First-principles data

- rhombohedral CoNi₃Cu₄ (space group R3m, rhombohedral): MACE-MPA-0 (machine-learned potential) B0 165 GPa